{"compound": "cubic diamond (C)", "system": "silicon-vacancy complex, charge 0, spin 1, about D3d symmetry, nucleus: Si with 6 C at 1.98 to 1.99 Å, part of the defect, 1.98 Å from the atom with the most spin", "method": "DD-PBE0 on HSE06 geometries", "remark": "the isotropic part lacks core polarization", "isotropic ²⁹Si hyperfine coupling a [MHz]": 79.6, "axial ²⁹Si hyperfine coupling b (A∥ = a + 2b) [MHz]": -1.46}
{"compound": "Ta self-diffusion along the Σ7 (321)[-111] symmetric tilt grain boundary in bcc Ta", "method": "GGA-PBEsol", "remark": "the same calculation in r2SCAN missed its lab check; metastable, as the host can rebuild around the defect; may depend on the cell's width", "activation energy in the easiest direction minus the bulk's [eV]": -1.72}
{"compound": "amorphous Ga-Zn mixed oxide with a molar Ga-to-Zn ratio of 1:1", "system": "Ga atom (bonded to 4 O; 3.57 Å from the defect) at interstitial H (charge -1; as H on metal; nearest metals Ga at 1.5 Å, Zn at 2.8 Å, Zn at 2.9 Å, Ga at 3.1 Å and Ga at 3.2 Å)", "method": "LAK on r²SCAN geometries", "remark": "such values missed their lab check; a learned potential made the glass; usually not the lowest form at this charge", "quadrupole coupling C_Q of ⁷¹Ga [MHz]": 28.1}
{"compound": "Ni2Al3", "space_group": "P-3m1", "system": "cobalt diffusing by the vacancy mechanism, on Al's site, paired with a vacancy of Al, rich limits set by the pure elements or spontaneous vacancies, ignoring other compounds", "method": "r²SCAN", "remark": "this method missed its lab check; an upper bound; diffusion in real samples may be far faster", "activation energy of diffusion with equilibrium vacancies (Ni-rich) [eV]": 3.17, "activation energy of diffusion with equilibrium vacancies (Al-rich) [eV]": 4.23}
{"compound": "the aqueous cleavage of the Si-N bond of Si(NH2)2F-NHSiH3 (a cluster model of silicon nitride) by HF2⁻", "system": "6 further explicit waters, etchant at 1 mol/L, associative path", "method": "PBE0-D3(BJ)/SMD//B3LYP-D4", "remark": "this method missed its lab check; probably overstates the barrier, as another protonated group would leave first; another path, with a much lower barrier, may be taken instead; ωB97M-V's Si-N barriers are far below those from measured etch rates", "Gibbs energy barrier at 25 °C (largest rise from the reactants or any minimum reached first, even off the path) [kJ/mol]": 60.3, "log10 of the Eyring rate per bond in s⁻¹ (25 °C, 1 mol/L of etchant)": 2.2}
{"compound": "clean wurtzite ZnO(10-10) slab", "system": "ordered monolayer of the phosphonic acid C11H26NO3P (R-PO(OH)2 → RPO3H* + H*, R = 11-aminoundecyl, H* on a surface anion)", "method": "r²SCAN+rVV10 on rev-vdW-DF2 geometries", "remark": "not checked against measurements; a small difference, which magnifies errors; at one density or more, protons moved, so the layer isn't quite the equation's product", "reaction energy per added molecule (on going from 2.39 to 2.98 per nm², negative if favourable) [eV]": -4.3}
{"compound": "4H-SiC", "system": "silicon-site gallium next to silicon-site vanadium, 4H polytype, charge 0, on the Si site with 4 C at 1.89 to 1.90 Å and the Si site with 4 C at 1.88 to 1.89 Å", "method": "r²SCAN", "remark": "such values missed their lab check", "initial-state Si 2p binding-energy shift from the perfect crystal (mean over 2 atoms 4.1 Å from the defect's centre, the lower in value of 2 sorts there) [eV]": -0.18, "initial-state Si 2p binding-energy shift from the perfect crystal (mean over 2 atoms 4.1 Å from the defect's centre, the higher in value of 2 sorts there) [eV]": 0.18, "initial-state C 1s binding-energy shift from the perfect crystal (one atom 4.5 Å from the defect's centre) [eV]": 0.20, "initial-state Si 2p binding-energy shift from the perfect crystal (one atom 4.6 Å from the defect's centre) [eV]": 0.16}
{"compound": "monoclinic HfO2", "space_group": "P21/c", "system": "F on O's site next to Ti on Hf's site, charge -1, spin 1, on the O site with 3 Hf at a mean 2.08 Å, about C1 symmetry, nucleus: Hf with 7 O at 2.06 to 2.25 Å, 4.0 Å from the atom with the most spin", "method": "PBEsol on HSE06 geometries", "remark": "hardly checked against measurements for such a metal; the isotropic part lacks core polarization", "isotropic ¹⁷⁷Hf hyperfine coupling a [MHz]": 3.50, "axial ¹⁷⁷Hf hyperfine coupling b (A∥ = a + 2b) [MHz]": 0.27}
{"compound": "a-In–Ga–Zn–O with cation ratio In:Ga:Zn = 10:1:1", "system": "O atom (neighbours Ga at 1.91 Å (which has 4 O), In at 2.11 Å (5 O), In at 2.26 Å (6 O), In at 2.30 Å (6 O)), defect-free, quenched sample 6", "method": "r²SCAN ΔSCF", "remark": "not checked against measurements; a learned potential made the glass", "core-level O 1s binding-energy shift (relative to its element's mean in the defect-free film) [eV]": 0.45}
{"compound": "fluorine-on-oxygen substitutional defect in amorphous indium-gallium-zinc oxide (In:Ga:Zn molar ratio of 2:1:3)", "system": "at an O site originally bonded to In at 2.10 Å, In at 2.10 Å, Zn at 2.17 Å, In at 2.26 Å", "method": "r²SCAN", "remark": "a learned potential made the glass; not checked against measurements; one site in one model", "Fermi level, counted upwards from the conduction band minimum, at which the ion takes two electrons and parts into a neutral O vacancy and a distant ion (charge +1) [eV]": 1.30}
{"compound": "bromine segregated at the Mo(001)∥TiN(001) coincidence interface", "system": "one solute atom per 0.79 nm², matched at 8:9 surface cells, rotated by 45°, TiN strained by -0.7% and -0.7%", "method": "r²SCAN", "remark": "not checked against measurements; an idealized interface, with no sites tried inside the TiN", "free-surface segregation energy from a substitutional site in bulk Mo (negative if bound) (solute on the Mo fracture surface) [eV]": -6.92}
{"compound": "RuAl", "space_group": "Pm-3m", "system": "interstitial-interstitial C–H complex, CsCl type structure, 108-site supercell", "method": "PBEsol on rescaled r²SCAN geometries", "remark": "not checked against measurements", "binding energy (of the most stable configuration found, positive if they attract) [eV]": 0.011}
{"compound": "a shorted capacitor of polar (Pca21) Hf0.5Zr0.5O2 (001) between Mo(110) electrodes", "system": "8 cation planes thick, ordered alloy, bcc Mo strained to fit the film, abrupt single-domain model, polarization counted from cubic fluorite, with Ti in place of the metal of the electrode's first plane at its top interface", "method": "PBEsol on r²SCAN+rVV10 geometries", "remark": "not checked against measurements; a band edge is near the Fermi level in r2SCAN+rVV10, so carriers may spill into the film; electrons in the film probably pin an interface's barrier", "difference between the polarities in the two interfaces' mean electron barrier (polarized up minus down) [eV]": -0.39}
{"compound": "zincblende BN", "system": "boron-site platinum", "method": "HSE", "remark": "spin-orbit coupling matters here, and is left out; less sure for a partly filled d or f shell; the host's gap may be too narrow", "transition level above valence band (-1/-2) [eV]": 4.74, "transition level below conduction band (-1/-2) [eV]": 1.05}
{"compound": "VC", "space_group": "Fm-3m", "system": "oxygen diffusing interstitially, at rest O takes a site of C and pushes that atom out, under 1 bar each of H2O and H2, as if the solution stayed dilute and no compound formed", "method": "PBEsol + harmonic transition-state theory on rescaled r²SCAN geometries and vibrations", "remark": "not checked against measurements; run without spin, though r2SCAN would give the crystal moments; a lower path may have been missed", "log10 of the permeability in atoms/(m s) (100 °C)": -66.9, "log10 of the permeability in atoms/(m s) (400 °C)": -27.6, "log10 of the permeability in atoms/(m s) (800 °C)": -9.3}
{"compound": "Ru", "space_group": "P63/mmc", "system": "Si on one Ru site paired with Cl displaced from the center of a second, vacant Ru site, 96-site supercell", "method": "RPBE on rescaled r²SCAN geometries", "remark": "the same calculation in r2SCAN missed its lab check on indium's pairs in Cu and Ag; may include binding to the vacancy beside Cl; the interaction reaches far, so further shells and periodic images may matter", "binding energy (of the most stable configuration found, positive if they attract) [eV]": 0.292}
{"compound": "one H substituting for O in amorphous In-Si-Zn oxide (In:Si:Zn = 3:1:2)", "method": "HSE", "remark": "a learned potential made the glass; not checked against measurements; leaves out levels buried in the valence band; some of its traps are shallow in r2SCAN, and may ionise in a larger cell", "standard deviation over sites of the filled Kohn-Sham defect level (charge -1) [eV]": 0.33}
{"compound": "reaction Rh(CH2CHCHCH2)(Cp)* + H* → Rh(CH2CHCHCH2)* + CpH* on Rh(100)", "method": "r²SCAN+rVV10//rev-vdW-DF2", "remark": "this method puts whole depositions too far uphill; an adsorbate's ring lies on the surface, and has nearly left its metal", "reaction energy (each species adsorbed separately) [eV]": 0.08}
{"compound": "the reaction AlClI2* → AlI2* + Cl* on Al/Co-terminated CoAl(110) precovered with 6.6 Cl per nm²", "system": "0.91 nm² cell", "method": "harmonic transition-state theory on RPBE//rev-vdW-DF2", "remark": "the program warned about an electronic state; the layer rearranges into a higher form than its reference, and a lower one may exist; any barrier to entering the layer is left out; no saddle was found on the path; may be too fast, as any rise to the separated fragments isn't counted", "log10 of the reaction probability per collision from the gas (300 °C, if the layer doesn't block it)": -17.7}
{"compound": "a free-standing (001) film of 6 cation layers cut from antipolar orthorhombic (Pbca) Hf0.5Zr0.5O2", "system": "indexed on a 10.0 × 5.2 × 5.1 Å cell, Hf and Zr in alternate planes, bare, doped with 1 La for Hf and 1 interstitial H per 53 Å² cell, dopants in the outermost cation layer", "method": "r²SCAN+rVV10", "remark": "this method missed its lab check; includes a lasting rearrangement of the host; includes a rearrangement of a face with the dopants in the middle", "segregation energy from the film's middle (negative if favorable) [eV per La]": -2.919}
{"compound": "diamond cubic Si", "space_group": "Fd-3m", "system": "Zn on Si's site next to interstitial Ni, charge -1, spin 1/2, about Cs symmetry, nucleus: Ni with 5 Si at 2.30 to 2.34 Å and 1 Zn at 2.38 Å, part of the defect and with the most spin", "method": "r²SCAN on HSE06 geometries", "remark": "not checked against measurements", "quadrupole coupling eQVzz/h of ⁶¹Ni [MHz]": 1.44}
{"compound": "α-cristobalite SiO2(101) with 4.9 single silanols per nm²", "system": "O atom (in GeH3O3; bonded to O and Ge) of the adsorbed product of the step O-GeH3* + O3 → O-GeH2(OOOH)* (earlier: Ge2H6 binds at O-H and loses GeH3 as GeH4; GeH3 = germyl), coverage 0.61 per nm²", "method": "r²SCAN ΔSCF on r²SCAN+rVV10 geometries", "remark": "its lab check passed, but had no case like this; the product may have lower forms", "core-level O 1s binding energy (from the vacuum level of the adsorbate-free surface, calibrated to one measured line) [eV]": 538.67, "core-level O 1s binding-energy shift (relative to the substrate's own line) [eV]": 0.70, "initial-state part of the O 1s shift (relative to the substrate's own line) [eV]": 1.27, "final-state (screening) part of the O 1s shift (relative to the substrate's own line) [eV]": -0.57}
{"compound": "HfN", "space_group": "Fm-3m", "system": "helium trapped by the hafnium vacancy", "method": "RPBE on rescaled r²SCAN geometries", "remark": "not checked against measurements", "log10 of the vacancies per host atom needed to trap half of the He (100 °C)": -48.7, "log10 of the vacancies per host atom needed to trap half of the He (400 °C)": -27.2, "log10 of the vacancies per host atom needed to trap half of the He (800 °C)": -17.2}
{"compound": "P in place of Si at the Σ3 (111)[1-10] symmetric tilt boundary of CaF2-structure NiSi2", "system": "one solute atom per 0.88 nm²", "method": "RPBE", "remark": "not checked against measurements", "segregation energy from a substitutional site in bulk NiSi2 (negative if bound) (most stable site) [eV]": -0.74}
{"compound": "Ge-substituted Hf0.75Zr0.25O2 with the tetragonal P42/nmc structure and an Ge cation fraction of 6.25%", "system": "stress-free, one quasi-random Hf23Zr7Ge2O64 cell", "method": "r²SCAN+rVV10", "remark": "this method missed its lab check; the tetragonal cell is distorted, and is tetragonal only on average; the cell is held, and may deform if free", "mean static permittivity (at fixed strain)": 45.8, "lowest principal static permittivity (at fixed strain)": 18.8, "middle principal static permittivity (at fixed strain)": 51.4, "highest principal static permittivity (at fixed strain)": 67.4}
{"compound": "single Mn atom adsorbed on Re(0001)", "method": "transition-state theory on PBEsol with r²SCAN+rVV10's prefactor", "remark": "the same calculation in r2SCAN+rVV10 missed its lab check on barriers; only a scale, as the barrier is under 3 kT", "rate per path of hopping in the easiest direction (100 °C) [s⁻¹]": 1e+11, "rate per path of hopping in the easiest direction (250 °C) [s⁻¹]": 2.3e+11, "rate per path of hopping in the easiest direction (400 °C) [s⁻¹]": 3.6e+11}
{"compound": "P42/nmc-phase Hf0.5Zr0.5O2 with 6.25% Gd and 3.12% Ti cation substitution, compensated by vacancies on 1.56% of the O sites", "system": "stress-free, one quasi-random Zr15Hf14Gd2TiO63 cell", "method": "r²SCAN+rVV10", "density [g/cm³]": 8.130, "effective polar phonon frequency [cm-1]": 220}
{"compound": "gaseous CHF2CHF", "system": "name: 1,2,2-trifluoroethyl radical", "method": "G0W0@ωB97X-D3(BJ)//ωB97X-D3(BJ)", "remark": "not checked against measurements", "binding energy of occupied level 1 (counted from the highest, with levels of like energy grouped) [eV]": 10.0, "binding energy of occupied level 2 (counted from the highest, with levels of like energy grouped) [eV]": 13.5, "binding energy of occupied level 3 (counted from the highest, with levels of like energy grouped) [eV]": 15.2, "binding energy of occupied level 4 (counted from the highest, with levels of like energy grouped) [eV]": 15.3, "binding energy of occupied level 5 (counted from the highest, with levels of like energy grouped) [eV]": 16.0, "binding energy of occupied level 6 (counted from the highest, with levels of like energy grouped) [eV]": 16.4}
{"compound": "vacancy-compensated In-doped Pca2₁ HfO2, In on 6.25% of cation sites and vacancies on 1.56% of O sites", "system": "(111) film at 0% biaxial strain, one quasi-random Hf30In2O63 cell, uniform polarization reversal through the tetragonal structure", "method": "GGA-PBEsol", "remark": "the same calculation in r2SCAN+rVV10 missed its lab check; real films switch at far lower fields", "intrinsic coercive field from the path's steepest slope (forward) [MV/cm]": 15.7, "intrinsic coercive field from the path's steepest slope (backward) [MV/cm]": 15.9}
{"compound": "bare β-Si3N4(10-10)", "system": "C atom (in a molecule with no bond to the surface; bonded to 3 H and Ga; C-Ga 1.88 Å) of intact adsorbed GaMe3, coverage 0.76 per nm²", "method": "HSE06 ΔSCF on r²SCAN+rVV10 geometries", "remark": "not checked against measurements; partly dissociated, with a bond stretched by over 18%; at best metastable, as a reacted form is lower; less sure, as electrons probably drifted into a level that the hole pulls down", "core-level C 1s binding-energy shift (relative to C bonded to 3 H and Ga in gaseous GaMe3) [eV]": 0.97}
{"compound": "ZnTe", "space_group": "F-43m", "system": "Ge on Zn's site, net spin 1 μB at charge +1 and 0 μB at charge 0", "method": "DD-r²SCAN", "remark": "such values missed their lab check", "emission width at 0 K (electron capture at charge +1) [eV]": 0.16, "emission width at 0 K (hole capture at charge 0) [eV]": 0.14}
{"compound": "surface-fluorinated β-Ga2O3(010), 11.6 F nm⁻²", "system": "ligand transfer F* + SOCl2 → Cl* + SOFCl, which hands Cl to a top Ga atom (originally bonded to 3 F and 2 O), 1.37 nm² cell", "method": "r²SCAN+rVV10", "remark": "the surface is metastable, as it has a lower form", "zero-point correction to the adsorption energy before reaction [eV]": 0.04, "zero-point correction to the reaction energy (from the separated reactants to the separated products) [eV]": 0.01}